First-principles data

formula & symmetry & system & method & remark & result \\
\hline
In2GaP2As & Immm & at 10 GPa & MS-PBEl & - & density of states within about 0.2 eV of the Fermi level 0.450 states/eV per atom \\
LaAuAg & I4mm & on the lattice of HfAuAg & HISS & - & density of states within about 0.2 eV of the Fermi level 0.303 states/eV per atom; mean Fermi velocity 8.609 10⁵ m/s \\
LaYMgAl & P4mm & - & r²SCAN & - & density of states within about 0.2 eV of the Fermi level 0.661 states/eV per atom; mean Fermi velocity 2.662 10⁵ m/s \\
ZrVCu2Ga4 & P4mm & +3% uniaxial strain along [100] & LDA & - & density of states within about 0.2 eV of the Fermi level 0.561 states/eV per atom \\
YPd$_{6}$Sb & P4/mmm & - & LAK & - & density of states within about 0.2 eV of the Fermi level 0.467 states/eV per atom \\
SrAuGe2 & Cmcm & +2% biaxial strain in the (001) plane, other dimensions held & PBEsol & - & density of states within about 0.2 eV of the Fermi level 0.388 states/eV per atom; energy relative to the unstrained cell 7.472 meV/atom; mean in-plane stress, positive in tension 2.621 GPa \\
NbWO$_{4}$ & Cmmm & - & HSE06 & - & density of states within about 0.2 eV of the Fermi level 0.282 states/eV per atom \\
V2Re7 & P-3m1 & -2.4% biaxial strain in the (0001) plane & PBEsol & - & density of states within about 0.2 eV of the Fermi level 0.761 states/eV per atom; energy relative to the unstrained cell 32.07 meV/atom; mean in-plane stress, positive in tension -15.89 GPa \\
ordered CaSi$_{0.25}$Ge$_{0.75}$ & Cm & on the lattice of Sr4SiGe3 & HSE06 & - & density of states within about 0.2 eV of the Fermi level 0.324 states/eV per atom \\
RuPt$_{4}$Zn & P4/mmm & - & HSE06 & - & density of states within about 0.2 eV of the Fermi level 0.549 states/eV per atom; shear modulus (Hill average) 106.5 GPa; Young's modulus (Hill average) 280.1 GPa; elastic constant C11 434.0 GPa; elastic constant C12 145.7 GPa; elastic constant C13 193.8 GPa \\
Ag$_{2}$CuSn & Fm-3m & - & AM05 & - & density of states within about 0.2 eV of the Fermi level 0.221 states/eV per atom; mean Fermi velocity 11.76 10⁵ m/s \\
Ca2MgRhO6 & R-3 & -3.6% biaxial strain in the (0001) plane & rSCAN & not the ground state & density of states within about 0.2 eV of the Fermi level 0.698 states/eV per atom; largest spin moment on one atom 0.000 μB \\
CoPdSi$_{4}$ & R-3m & on the lattice of RuPdSi4 & LDA & - & density of states within about 0.2 eV of the Fermi level 0.229 states/eV per atom \\
Hf$_{4}$CdC$_{2}$As & P-6m2 & - & rMGGAC & - & density of states within about 0.2 eV of the Fermi level 0.425 states/eV per atom \\
TiNiAgAl & F-43m & - & r²SCAN & - & density of states within about 0.2 eV of the Fermi level 0.529 states/eV per atom; mean Fermi velocity 2.342 10⁵ m/s \\
TaMoSi$_{2}$C$_{4}$ & P3m1 & - & r²SCAN & - & density of states within about 0.2 eV of the Fermi level 0.397 states/eV per atom; shear modulus (Hill average) 93.85 GPa; Young's modulus (Hill average) 245.8 GPa; elastic constant C11 385.9 GPa; elastic constant C12 131.7 GPa; elastic constant C13 125.8 GPa \\
LaPdIn$_{4}$Ga$_{2}$ & P4/mmm & - & PBEsol & - & density of states within about 0.2 eV of the Fermi level 0.292 states/eV per atom \\
Ti$_{5}$In$_{2}$ & C2/m & -3% uniaxial strain along [001] & PBEsol & - & density of states within about 0.2 eV of the Fermi level 1.064 states/eV per atom; energy relative to the unstrained cell 5.705 meV/atom; uniaxial stress, positive in tension -3.033 GPa \\
PuGa$_{2}$ & P6/mmm & +1.5% biaxial strain in the (11-20) plane & mTASK & - & density of states within about 0.2 eV of the Fermi level 0.888 states/eV per atom; mean Fermi velocity 2.431 10⁵ m/s; spin polarisation near the Fermi level 62.15 %; largest spin moment on one atom 5.649 μB \\
Mo$_{7}$RhNi$_{2}$ & P3m1 & on the lattice of Ru7RhNi2 & LDA & - & density of states within about 0.2 eV of the Fermi level 0.937 states/eV per atom \\
Zr$_{2}$Cu$_{3}$AgSi$_{4}$ & C222 & - & r²SCAN & - & density of states within about 0.2 eV of the Fermi level 0.215 states/eV per atom \\
B1 InAs & - & at 1 GPa & BLYP & - & density of states within about 0.2 eV of the Fermi level 0.692 states/eV per atom; mean Fermi velocity 7.351 10⁵ m/s \\
Ni$_{3}$Sb$_{4}$ & C2/m & at 2.5 GPa & MVS & - & density of states within about 0.2 eV of the Fermi level 0.469 states/eV per atom \\
ErLi$_{2}$Au$_{3}$ & P4/mmm & - & HSEsol & not the ground state; doubtful: the run may have ended in a false, metastable or unconverged electronic or spin state & density of states within about 0.2 eV of the Fermi level 0.480 states/eV per atom; spin polarisation near the Fermi level -47.93 %; largest spin moment on one atom 2.381 μB \\
Nb$_{2}$Ni$_{2}$Zn$_{3}$ & C2/m & +1% uniaxial strain along [010] & PBEsol & - & density of states within about 0.2 eV of the Fermi level 0.645 states/eV per atom; energy relative to the unstrained cell 0.497 meV/atom; uniaxial stress, positive in tension 1.354 GPa \\
FeCo$_{2}$Zn$_{3}$ & Cmmm & - & r²SCAN & - & density of states within about 0.2 eV of the Fermi level 0.522 states/eV per atom; spin polarisation near the Fermi level -48.06 %; largest spin moment on one atom 2.754 μB \\
Mg$_{4}$Pb & P-3m1 & - & PBEsol & - & density of states within about 0.2 eV of the Fermi level 0.386 states/eV per atom \\
Mo3W5 & Im-3m & - & HSE06 & - & density of states within about 0.2 eV of the Fermi level 0.368 states/eV per atom \\
Au5Zn3 & P4/mmm & at 20 GPa & LDA & - & density of states within about 0.2 eV of the Fermi level 0.226 states/eV per atom \\
Mn & P6$_{3}$/mmc & at 15 GPa & MS2 & - & density of states within about 0.2 eV of the Fermi level 1.126 states/eV per atom \\
CrCo$_{2}$PdN & P4/mmm & +2.4% uniaxial strain along [001] & r²SCAN & - & density of states within about 0.2 eV of the Fermi level 0.701 states/eV per atom; spin polarisation near the Fermi level -4.87 %; largest spin moment on one atom 2.976 μB \\
La2NdAg intermetallic & #139 & - & PBEsol & - & density of states within about 0.2 eV of the Fermi level 2.345 states/eV per atom; spin polarisation near the Fermi level 40.10 %; largest spin moment on one atom 3.420 μB \\